We ran r2SCAN with spin–orbit coupling on BaLaAgSeS2 in Cmcm and found that its Seebeck coefficient S of the undoped material at 900 K is -418 μV K⁻¹.
When osmium-189 Mössbauer spectra of Tl2OsCl6 (thallium(I) hexachloroosmate(IV)) in I4/mmm is calculated with r2SCAN+rVV10, the eQV_zz(Os) is 23.54 mm/s, the electric field gradient V_zz at Os is 33.1 ×10²¹ V/m² and the Os quadrupolar asymmetry parameter η_Q is 0.00.
We ran r²SCAN on HfAu in P4/nmm and found that its Au quadrupolar coupling constant C_Q (absolute value) is 236 MHz and its max. NQR freq. (Au) is 118 MHz.
When ZnAl2Te2Se2 in C2 is calculated with r2SCAN+rVV10, the Zn RMS displacement per axis at 0 K is 0.050 angstrom, the Al RMS displacement per axis at 0 K is 0.053 angstrom, the Te RMS displacement per axis at 0 K is 0.040 angstrom and the Se RMS displacement per axis at 0 K is 0.045 angstrom.
When P21/c Co2Al9(101) on P-3m1 Ge2Sb2Te5(0001) is calculated with r2SCAN+rVV10, the interface dipole potential step ΔV is 0.00 eV.
We ran r2SCAN with spin–orbit coupling on Fe2Ni9Ga in P4/mmm and found that its iron orbital moment m_orb for S ∥ c is 0.051 μB and its orbital contribution to the Fe magnetic moment with spins oriented along the a axis is 0.050 μB.
We ran r2SCAN with spin–orbit coupling on MnNi12Sb3 in P4/mmm and found that its manganese orbital moment m_orb for S ∥ c is 0.015 μB and its orbital contribution to the Mn magnetic moment with spins oriented along the a axis is 0.016 μB.
We ran r2SCAN with HSE06 band edges on a Zr-on-Hf antisite (Zr_Hf) in HfZr3O8 in P1 (under the most favorable growth conditions for the defect) (remark: further charges may be stable) and found that its defect formation energy ΔH_D,q (q = +2, E_F = E_V) is -1.13 eV and its defect formation energy ΔH_D,q (q = 0, E_F = E_V) is -0.01 eV.
We ran r²SCAN on Y3Ru2Ir in P4/mmm and found that its electric field gradient V_zz at Ir is -6.10 ×10²¹ V/m², its Ir quadrupolar asymmetry parameter η_Q is 0.00, its Ir quadrupolar coupling constant C_Q (absolute value) is 120 MHz and its max. NQR freq. (Ir) is 60.2 MHz.
When CuFeO in P4/nmm is calculated with r²SCAN, the T_CW is -164 K.
When Ra3Re2O9 in R-3m is calculated with HSE, the theoretical band gap is 0.39 eV.
When the In–Sn complex (In_Si–Sn_Si) in Si (elemental silicon) is calculated with HSE, the pairing energy (In_Si (q = 0) + Sn_Si (q = 0) -> (In_Si-Sn_Si) (q = 0), isolated defects minus complex) is 0.11 eV and the pairing energy (In_Si (q = -1) + Sn_Si (q = 0) -> (In_Si-Sn_Si) (q = -1), isolated defects minus complex) is -0.12 eV.
When tetrahedral lithium iron dioxide is calculated with r2SCAN with spin–orbit coupling, the iron orbital moment m_orb for S ∥ c is 0.016 μB and the μ_orb of Fe (spins ∥ b) is 0.016 μB.
When In0.09Ge0.08Sb0.12Se0.71 glass is calculated with r²SCAN, the dielectric constant κ (static) is 14.922.
We ran r2SCAN with spin–orbit coupling on Mn4ZnAlC2 in P-6m2 and found that its MCA constant is 0.38 MJ/m³ and its E_MCA is 0.054 meV per magnetic atom.
We ran r2SCAN shifted to the HSE06 gap on BaTc2F11 in I4/mcm and found that its maximum theoretical PV efficiency for a 0.5-micrometer-thick absorber (direct absorption only) is 5.8 %.
When BiI2Br in C2/m is calculated with r2SCAN+rVV10, the Bi RMS displacement per axis at 0 K is 0.041 angstrom, the I RMS displacement per axis at 0 K is 0.050 angstrom and the Br RMS displacement per axis at 0 K is 0.057 angstrom.
We ran r²SCAN on NiIr2Zn in C2/m and found that its spin-wave stiffness is 823 meV Å² and its A_ex is 7.9 pJ/m.
When Fe2Pd3Pt in Cmcm is calculated with r²SCAN, the electric field gradient V_zz at Pt is 2.05 ×10²¹ V/m² and the Pt quadrupolar asymmetry parameter η_Q is 0.28.
We ran HSE on the N–Sr complex (N_O–Sr_La) in rhombohedral perovskite lanthanum aluminum oxide (remark: N_O–Sr_La(+6) may not be converged) and found that its pairing energy (N_O (q = +4) + Sr_La (q = +2) -> (N_O-Sr_La) (q = +6), isolated defects minus complex) is 1.28 eV.
When MgPSe3 on BiTeBr is calculated with r2SCAN+rVV10 with HSE06 band edges, the conduction band step from the bottom layer to the top layer is 2.137 eV.
We ran r²SCAN on DyOs2Si2 in I4/mmm and found that its electric field gradient V_zz at Os is 17.9 ×10²¹ V/m², its Os quadrupolar asymmetry parameter η_Q is 0.00, its Os quadrupolar coupling constant C_Q (absolute value) is 372 MHz and its max. NQR freq. (Os) is 186 MHz.
We ran r2SCAN with spin–orbit coupling on stannite Cu2CdSnTe4 (remark: The undoped crystal's own electrons and holes change the coefficient by 10 μV/K or more up to 10¹⁹ per cm³ at 300 K, up to 10²⁰ at 600 K and up to 10²⁰ at 900 K, and the second set's often at heavier doping and lower temperature too. Those values, of which some even have their sign reversed, hang on the gap, and on giving electrons and holes the same relaxation time. r2SCAN usually makes a gap too narrow. HSE06 gives these bands a gap of 0.51 eV) and found that its intrinsic thermopower at room temperature with a scattering rate proportional to the density of states is -98 μV K⁻¹ and its intrinsic thermopower at 600 K with a scattering rate proportional to the density of states is -89 μV K⁻¹.
When the TiSi2–AlGaSb2(001) interface is calculated with r2SCAN with HSE06 band edges (remark: this method failed a lab check: a barrier's change between two contacts on one III–V crystal; this method failed a lab check: a barrier's change between two nitrides or other such compounds on Si or Ge), the φ_Bn is 0.38 eV and the φ_Bp is 0.47 eV.